Calculated properties

r2SCAN predicts that a Zn atom (neighbours O at 1.86, 1.96 and 2.02 Å; nearest metal Zn at 2.99 Å; 2.1 Å from the defect) at an O vacancy (charge +1; the missing O was bonded to 1 Ga and 3 Zn; nearest metals Zn at 1.9 Å, Zn at 1.9 Å, Ga at 2.0 Å, Zn at 2.1 Å and Zn at 3.7 Å) in amorphous Ga-Zn oxide (Ga:Zn = 1:1) (remark: not checked against measurements; a learned potential made the glass; the isotropic part lacks core polarization; this form is never the stable one in HSE06) has an isotropic HFCC of ⁶⁷Zn of 40.3 MHz, a smallest-magnitude ⁶⁷Zn A-tensor principal component of 35.1 MHz, a principal ⁶⁷Zn hyperfine coupling constant of intermediate magnitude of 37.2 MHz and a principal ⁶⁷Zn HFCC (largest in magnitude) of 48.6 MHz.

LAK on r2SCAN geometries predicts that a Zn atom (neighbours O at 1.81, 1.91 and 2.06 Å; nearest metal In at 2.82 Å; 4.38 Å from the defect) at an O vacancy holding one H (charge 0; as H on metal; the missing O was bonded to 2 In, 1 Ga and 1 Zn; nearest metals Zn at 2.0 Å, Ga at 2.2 Å, In at 2.6 Å, In at 2.9 Å and Ga at 3.2 Å) in low-density amorphous structure of InGaZnO$_{4}$ at 4.75 grams per cubic centimetre (remark: not checked against measurements; a learned potential made the glass; the isotropic part lacks core polarization; this form is never the stable one in HSE06) has an isotropic HFCC of ⁶⁷Zn of 12.4 MHz, a smallest-magnitude ⁶⁷Zn A-tensor principal component of 11.8 MHz, a principal ⁶⁷Zn hyperfine coupling constant of intermediate magnitude of 12.2 MHz and a principal ⁶⁷Zn HFCC (largest in magnitude) of 13.3 MHz.

HSE06 on r2SCAN geometries predicts that a Zn atom (neighbours O at 1.86, 1.88 and 1.92 Å; nearest metal Ga at 2.72 Å; 2.29 Å from the defect) at an O vacancy (charge +1; the missing O was bonded to 1 Ga and 3 Zn; nearest metals Ga at 1.8 Å, Zn at 2.3 Å, Zn at 2.3 Å, Zn at 2.4 Å and Zn at 3.5 Å) in amorphous Ga-Zn mixed oxide with a molar Ga-to-Zn ratio of 1:5 (remark: not checked against measurements; a learned potential made the glass; the isotropic part lacks core polarization; this form is never the stable one in HSE06) has an isotropic HFCC of ⁶⁷Zn of -1.0 MHz, a smallest-magnitude ⁶⁷Zn A-tensor principal component of -3.8 MHz, a principal ⁶⁷Zn hyperfine coupling constant of intermediate magnitude of -4.2 MHz and a principal ⁶⁷Zn HFCC (largest in magnitude) of 5.0 MHz.

HSE06 on r2SCAN geometries gives a Zn atom (neighbours O at 1.90, 1.91, 2.07 and 2.42 Å; nearest metal Zn at 2.85 Å; 2.22 Å from the defect) at an O vacancy (charge +1; the missing O was bonded to 1 In, 1 Ga and 2 Zn; nearest metals Ga at 1.9 Å, Zn at 2.2 Å, Zn at 2.2 Å, In at 2.9 Å and Ga at 3.2 Å) in amorphous InGaZnO_x (In/Ga/Zn molar ratio 4/2/3) (remark: not checked against measurements; a learned potential made the glass; the isotropic part lacks core polarization; this form is never the stable one in HSE06) an isotropic HFCC of ⁶⁷Zn of 46.9 MHz, a smallest-magnitude ⁶⁷Zn A-tensor principal component of 42.1 MHz, a principal ⁶⁷Zn hyperfine coupling constant of intermediate magnitude of 42.7 MHz and a principal ⁶⁷Zn HFCC (largest in magnitude) of 55.9 MHz.

HSE06 on r2SCAN geometries predicts that a Zn atom (neighbours O at 1.86, 1.93, 2.00 and 2.06 Å; nearest metal In at 2.93 Å; 4.37 Å from the defect) at interstitial H (charge 0; as H on metal; nearest metals Zn at 1.7 Å, Zn at 1.7 Å, In at 2.8 Å, Zn at 3.0 Å and In at 3.0 Å) in amorphous In-Zn mixed oxide with a molar In-to-Zn ratio of 1:5 (remark: a learned potential made the glass; the structure isn't a minimum in HSE06; the isotropic part lacks core polarization; this form is never the stable one in HSE06) has an isotropic HFCC of ⁶⁷Zn of -58.2 MHz, a smallest-magnitude ⁶⁷Zn A-tensor principal component of -50.0 MHz, a principal ⁶⁷Zn hyperfine coupling constant of intermediate magnitude of -54.6 MHz and a principal ⁶⁷Zn HFCC (largest in magnitude) of -70.2 MHz.

r2SCAN predicts that a Zn atom (neighbours O at 1.89, 1.90 and 2.12 Å; nearest metal In at 2.88 Å; 1.79 Å from the defect) at an O vacancy (charge +1; the missing O was bonded to 1 In and 2 Zn; nearest metals Zn at 1.8 Å, In at 2.0 Å, Zn at 2.3 Å, In at 3.1 Å and In at 3.6 Å) in amorphous In-Zn mixed oxide with a molar In-to-Zn ratio of 5:1 (remark: not checked against measurements; a learned potential made the glass; it may ionize in a larger cell; the isotropic part lacks core polarization; this form is never the stable one in HSE06) has an isotropic HFCC of ⁶⁷Zn of 218 MHz, a smallest-magnitude ⁶⁷Zn A-tensor principal component of 206 MHz, a principal ⁶⁷Zn hyperfine coupling constant of intermediate magnitude of 210 MHz and a principal ⁶⁷Zn HFCC (largest in magnitude) of 236 MHz.

LAK on r2SCAN geometries predicts that a Zn atom (neighbours O at 1.87, 1.95, 1.97 and 2.12 Å; nearest metal Zn at 2.87 Å; 4.55 Å from the defect) at interstitial H (charge 0; as H on metal; nearest metals In at 1.9 Å, Ga at 2.5 Å, In at 3.0 Å, Zn at 3.2 Å and In at 3.3 Å) in amorphous InGaZnO_x (In/Ga/Zn molar ratio 2/1/1) (remark: a learned potential made the glass; the structure isn't a minimum in HSE06; the isotropic part lacks core polarization; this form is never the stable one in HSE06) has an isotropic HFCC of ⁶⁷Zn of -6.0 MHz, a smallest-magnitude ⁶⁷Zn A-tensor principal component of -3.3 MHz, a principal ⁶⁷Zn hyperfine coupling constant of intermediate magnitude of -6.9 MHz and a principal ⁶⁷Zn HFCC (largest in magnitude) of -8.0 MHz.

HSE06 on r2SCAN geometries gives a Zn atom (neighbours O at 1.87, 1.88 and 1.91 Å; nearest metal Zn at 2.89 Å; 2.07 Å from the defect) at an O vacancy (charge +1; the missing O was bonded to 1 Ga and 2 Zn; nearest metals Ga at 1.9 Å, Zn at 2.1 Å, Zn at 2.5 Å, Zn at 3.2 Å and Ga at 3.3 Å) in amorphous InGaZnO_x (In/Ga/Zn molar ratio 1/1/2) (remark: not checked against measurements; a learned potential made the glass; the isotropic part lacks core polarization; this form is never the stable one in HSE06) an isotropic HFCC of ⁶⁷Zn of 26.4 MHz, a smallest-magnitude ⁶⁷Zn A-tensor principal component of 22.0 MHz, a principal ⁶⁷Zn hyperfine coupling constant of intermediate magnitude of 22.9 MHz and a principal ⁶⁷Zn HFCC (largest in magnitude) of 34.2 MHz.

LAK on r2SCAN geometries gives a Zn atom (neighbours O at 1.94, 1.95, 1.98 and 2.17 Å; nearest metal Ga at 3.01 Å; 5.29 Å from the defect) at an O vacancy holding one H (charge 0; as H on metal; the missing O was bonded to 2 Ga and 1 Zn; nearest metals Zn at 1.9 Å, Ga at 2.0 Å, Ga at 2.0 Å, Zn at 2.5 Å and Ga at 3.3 Å) in amorphous Ga-Zn mixed oxide with a molar Ga-to-Zn ratio of 1:2 (remark: not checked against measurements; a learned potential made the glass; it may ionize in a larger cell; the isotropic part lacks core polarization; this form is never the stable one in HSE06) an isotropic HFCC of ⁶⁷Zn of 28.7 MHz, a smallest-magnitude ⁶⁷Zn A-tensor principal component of 27.5 MHz, a principal ⁶⁷Zn hyperfine coupling constant of intermediate magnitude of 28.3 MHz and a principal ⁶⁷Zn HFCC (largest in magnitude) of 30.2 MHz.

LAK on r2SCAN geometries predicts that a Zn atom (neighbours O at 1.95, 1.97 and 2.04 Å; nearest metal Zn at 2.82 Å; 1.81 Å from the defect) with the most spin in its sphere at an O vacancy (charge +1; the missing O was bonded to 2 In and 2 Zn; nearest metals Zn at 1.8 Å, Zn at 1.9 Å, In at 2.2 Å, In at 2.6 Å and Ga at 3.3 Å) in amorphous In-Ga-Zn oxide (In:Ga:Zn = 2:1:2) (remark: not checked against measurements; a learned potential made the glass; it may ionize in a larger cell; the isotropic part lacks core polarization; this form is never the stable one in HSE06) has an isotropic HFCC of ⁶⁷Zn of 223 MHz, a smallest-magnitude ⁶⁷Zn A-tensor principal component of 212 MHz, a principal ⁶⁷Zn hyperfine coupling constant of intermediate magnitude of 215 MHz and a principal ⁶⁷Zn HFCC (largest in magnitude) of 241 MHz.

LAK on r2SCAN geometries predicts that the metal with the most spin at an O vacancy (charge +1) in amorphous InGaZnO_x (In/Ga/Zn molar ratio 1/1/4) (remark: not checked against measurements; a learned potential made the glass; the isotropic part lacks core polarization; such forms are almost never the stable ones; most sites may ionize in a larger cell) has an isotropic ⁶⁷Zn hyperfine coupling (mean over 9 sites where that is Zn) of 296 MHz, an isotropic ⁶⁷Zn hyperfine coupling (lowest of 9 sites where that is Zn) of 219 MHz, an isotropic ⁶⁷Zn hyperfine coupling (highest of 9 sites where that is Zn) of 441 MHz and a scatter (1σ) of the isotropic ⁶⁷Zn hyperfine coupling (over 9 sites where that is Zn) of 80 MHz.

LAK on r2SCAN geometries predicts that a Zn atom (neighbours O at 1.95, 1.97, 1.97 and 2.21 Å; H at 1.83 Å; nearest metal Zn at 2.83 Å; 1.83 Å from the defect) at interstitial H (charge 0; as H on metal; nearest metals Zn at 1.8 Å, Zn at 1.8 Å, In at 2.9 Å, In at 3.0 Å and Zn at 3.2 Å) in amorphous In-Zn mixed oxide with a molar In-to-Zn ratio of 1:1 (remark: a learned potential made the glass; the structure isn't a minimum in HSE06; the isotropic part lacks core polarization; this form is never the stable one in HSE06) has an isotropic HFCC of ⁶⁷Zn of -39.6 MHz, a smallest-magnitude ⁶⁷Zn A-tensor principal component of -24.5 MHz, a principal ⁶⁷Zn hyperfine coupling constant of intermediate magnitude of -43.1 MHz and a principal ⁶⁷Zn HFCC (largest in magnitude) of -51.3 MHz.

LAK on r2SCAN geometries gives a Zn atom (neighbours O at 1.90, 1.99, 2.00 and 2.11 Å; nearest metal Ga at 2.82 Å; 5.11 Å from the defect) at an O vacancy (charge +1; the missing O was bonded to 1 In, 1 Ga and 1 Zn; nearest metals In at 1.9 Å, Zn at 2.3 Å, Ga at 2.6 Å, In at 3.0 Å and In at 3.2 Å) in amorphous In-Ga-Zn oxide (In:Ga:Zn = 2:3:1) (remark: not checked against measurements; a learned potential made the glass; the isotropic part lacks core polarization; this form is never the stable one in HSE06) an isotropic HFCC of ⁶⁷Zn of 10.9 MHz, a smallest-magnitude ⁶⁷Zn A-tensor principal component of 10.4 MHz, a principal ⁶⁷Zn hyperfine coupling constant of intermediate magnitude of 10.6 MHz and a principal ⁶⁷Zn HFCC (largest in magnitude) of 11.8 MHz.

r2SCAN gives a Zn atom (neighbours O at 2.02, 2.05, 2.06 and 2.24 Å; H at 1.76 Å; nearest metal Zn at 2.76 Å; 1.76 Å from the defect) at interstitial H (charge 0; as H on metal; nearest metals Zn at 1.7 Å, Zn at 1.8 Å, Zn at 2.5 Å, Zn at 2.8 Å and Zn at 2.8 Å) in amorphous In-Zn mixed oxide with a molar In-to-Zn ratio of 1:3 (remark: a learned potential made the glass; the structure isn't a minimum in HSE06; the isotropic part lacks core polarization; this form is never the stable one in HSE06) an isotropic HFCC of ⁶⁷Zn of -35.8 MHz, a smallest-magnitude ⁶⁷Zn A-tensor principal component of -19.2 MHz, a principal ⁶⁷Zn hyperfine coupling constant of intermediate magnitude of -39.9 MHz and a principal ⁶⁷Zn HFCC (largest in magnitude) of -48.3 MHz.

LAK on r2SCAN geometries gives a Zn atom (neighbours O at 1.90, 1.94 and 1.99 Å; nearest metal Zn at 2.91 Å; 1.95 Å from the defect) at an O vacancy holding one H (charge 0; as H on metal; the missing O was bonded to 2 In, 1 Ga and 1 Zn; nearest metals In at 1.7 Å, Zn at 1.9 Å, Ga at 2.5 Å, In at 2.7 Å and Zn at 3.9 Å) in amorphous InGaZnO_x (In/Ga/Zn molar ratio 1/2/1) (remark: not checked against measurements; a learned potential made the glass; the isotropic part lacks core polarization; this form is never the stable one in HSE06) an isotropic HFCC of ⁶⁷Zn of 182 MHz, a smallest-magnitude ⁶⁷Zn A-tensor principal component of 171 MHz, a principal ⁶⁷Zn hyperfine coupling constant of intermediate magnitude of 174 MHz and a principal ⁶⁷Zn HFCC (largest in magnitude) of 201 MHz.

HSE06 on r2SCAN geometries gives a Zn atom (neighbours O at 1.87, 1.92 and 1.95 Å; nearest metal Zn at 2.86 Å; 2.2 Å from the defect) at an O vacancy (charge +1; the missing O was bonded to 1 Ga and 3 Zn; nearest metals Zn at 1.7 Å, Zn at 1.9 Å, Zn at 2.2 Å, Zn at 2.9 Å and Ga at 2.9 Å) in amorphous In-Ga-Zn oxide (In:Ga:Zn = 1:3:6) (remark: not checked against measurements; a learned potential made the glass; the isotropic part lacks core polarization; this form is never the stable one in HSE06) an isotropic HFCC of ⁶⁷Zn of 92.0 MHz, a smallest-magnitude ⁶⁷Zn A-tensor principal component of 82.0 MHz, a principal ⁶⁷Zn hyperfine coupling constant of intermediate magnitude of 85.0 MHz and a principal ⁶⁷Zn HFCC (largest in magnitude) of 108 MHz.